{"compound": "YCu4Zn2", "space_group": "I4/mmm", "system": "+2.25% biaxial strain in the (001) plane", "method": "r2SCAN", "lattice strain Δd/d0 of the (001) planes [%]": -1.256}
{"compound": "Cd4Se3Te", "space_group": "R-3m", "method": "HSE06", "formation energy from the elements [eV per atom]": -0.54}
{"compound": "In4Se3S", "space_group": "R3m", "system": "-1% uniaxial strain along [11-20]", "method": "RS-DDH", "theoretical band gap [eV]": 1.37}
{"compound": "potassium rubidium beryllium antimonide K3RbBeSb2", "space_group": "R3m", "method": "r2SCAN", "mass per unit volume [g/cm^3]": 2.590, "average nearest-neighbor distance [Å]": 3.015, "lattice parameter along the a axis [Å]": 6.030, "c-axis lattice parameter [Å]": 27.81, "avg. 1NN shell distance (Sb site) [Å]": 2.272}
{"compound": "intermetallic Hf3Au", "space_group": "Pm-3n", "method": "PBEsol", "electronic DOS in a window of about ±0.2 eV centered on the Fermi energy [states/eV per atom]": 0.937}
{"compound": "L12 Pt3Fe", "method": "SevenNet-0 (machine-learned potential)", "remark": "not the ground state", "min. optical phonon freq. at Γ (imag. as negative) [1/cm]": 72.16}
{"compound": "MgBa2SeO6", "space_group": "Fm-3m", "method": "r2SCAN", "remark": "without LO-TO splitting", "highest Γ-point phonon frequency [1/cm]": 670}
{"compound": "SrGeNb2O8", "space_group": "C2/m", "system": "-3% biaxial strain in the (001) plane, other dimensions held", "method": "r2SCAN", "min. optical phonon freq. at Γ (imag. as negative) [1/cm]": 30.62}
{"compound": "intermetallic CoNi3", "space_group": "I4/mmm", "method": "HSE06", "remark": "doubtful: it relaxed to a cell whose proportions differ from the given one's by over 8%", "magnetic moment [μ_B/atom]": 1.17, "observed": "CoNi3 (Fm-3m): saturation moment per atom 0.9 μB (extrapolated to 0 K and infinite field, magnetic induction)"}
{"compound": "YCdCu", "space_group": "I4mm", "method": "r²SCAN-L", "electronic DOS in a window of about ±0.2 eV centered on the Fermi energy [states/eV per atom]": 0.687, "avg. Fermi velocity vF [10⁵ m/s]": 4.682}
{"compound": "scandium molybdenum nitride Sc2MoN4", "space_group": "Fddd", "method": "MS-B86bl", "formation energy from the elements [eV per atom]": -0.97}
{"compound": "GaAl4N5", "space_group": "Imm2", "system": "+1% uniaxial strain along [100]", "method": "PBEsol", "volume [Å3/atom]": 10.7}
{"compound": "cadmium zinc oxide CdZn4O5", "space_group": "I4/mmm", "method": "LDA", "electronic DOS in a window of about ±0.2 eV centered on the Fermi energy [states/eV per atom]": 0.020}
{"compound": "francium aluminum oxide FrAlO2", "space_group": "Fd-3m", "method": "AM05", "remark": "doubtful", "mh* (harmonic average over directions) [m0]": 1.661}
{"compound": "YCaPS", "space_group": "R3m", "method": "LMBJ", "electron effective mass [m0]": 0.38}
{"compound": "RhIr3P4S4", "space_group": "R3", "method": "MACE-MPA-0 (machine-learned potential)", "bulk modulus K [GPa]": 183}
{"compound": "intermetallic Ag2Pd3Sn2", "space_group": "R3m", "system": "on the lattice of Mg2Pd3Sn2", "method": "LDA", "electronic DOS in a window of about ±0.2 eV centered on the Fermi energy [states/eV per atom]": 0.308}
{"compound": "Sr2K2NiO2S2", "space_group": "I4/mmm", "method": "r2SCAN", "magnetic moment [μ_B/atom]": 0.21}
{"compound": "BeLiVO4", "space_group": "I-4", "system": "+1.5% biaxial strain in the (100) plane", "method": "r2SCAN", "volume [Å3/atom]": 11.2}
{"compound": "half-Heusler TiIrAs", "space_group": "F-43m", "system": "+0.5% biaxial strain in the (001) plane", "method": "PBEsol on HSE06 bands + SOC", "mean mobility of electrons over crystal directions at 300 K [cm2/V·s]": 540.2, "average in-plane electron mobility at 300 K (strain plane) [cm2/V·s]": 546.1, "μn (300 K, normal to strain plane) [cm2/V·s]": 528.4, "p-type carrier mobility at 300 K (orientational average) [cm2/V·s]": 168.6, "mean in-plane hole mobility at 300 K (plane of strain) [cm2/V·s]": 165.7, "hole drift mobility perpendicular to the plane of strain (T = 300 K) [cm2/V·s]": 174.3}
{"compound": "intermetallic MgTaIr2", "space_group": "P4/mmm", "method": "r2SCAN", "theoretical band gap [eV]": 0.00}
{"compound": "strontium aluminum oxide Sr2AlO4", "space_group": "I4/mmm", "method": "HSE06", "min. optical phonon freq. at Γ (imag. as negative) [1/cm]": 124.8}
{"compound": "SrAuCuGe2", "space_group": "I-4m2", "system": "+0.75% biaxial strain in the (001) plane", "method": "HSE12", "theoretical band gap [eV]": 0.00}
{"compound": "SrRa2SeS2", "space_group": "C2/c", "method": "optB88-vdW", "remark": "doubtful: it includes the strain energy of another functional's geometry", "formation energy from the elements [eV per atom]": -2.18}